formula  space group  case  method  remark  result
Al3Pt2  P-3m1, No. 164  -  PBEsol on rescaled r2SCAN geometries  not checked against measurements  bulk ballistic conductance per unit area along [1-100] at 300 K 0.486 ×10¹⁵ S/m²
Ru2Al3  I4/mmm  -  r2SCAN meta-GGA  not checked against measurements  bulk ballistic conductance per unit area along [010] at 300 K 0.488 ×10¹⁵ S/m²
PtAl2  Fm-3m  -  RPBE on rescaled r2SCAN geometries  not checked against measurements  bulk ballistic conductance per unit area along [110] at 300 K 0.865 ×10¹⁵ S/m²
Al3Zr  I4/mmm, No. 139  D023 structure  PBEsol + non-self-consistent spin-orbit coupling on rescaled r2SCAN geometries  not checked against measurements  bulk ballistic conductance per unit area along [110] at 300 K 0.434 ×10¹⁵ S/m²
Ni2Al3  P-3m1  -  RPBE on rescaled r2SCAN geometries  not checked against measurements  bulk ballistic conductance per unit area along [1-210] at 300 K 0.576 ×10¹⁵ S/m²
AlOs  Pm-3m, No. 221  -  r2SCAN meta-GGA  not checked against measurements  bulk ballistic conductance per unit area along [011] at 300 K 1.36 ×10¹⁵ S/m²
HfN  Fm-3m, No. 225  -  RPBE on rescaled r2SCAN geometries  not checked against measurements  bulk ballistic conductance per unit area along [1-10] at 300 K 1.13 ×10¹⁵ S/m²
AlNb3  Pm-3n, No. 223  -  r2SCAN meta-GGA  not checked against measurements  bulk ballistic conductance per unit area along [001] at 300 K 0.964 ×10¹⁵ S/m²
NTa2  P-3m1, No. 164  -  PBEsol on rescaled r2SCAN geometries  not checked against measurements  bulk ballistic conductance per unit area along [11-20] at 300 K 0.692 ×10¹⁵ S/m²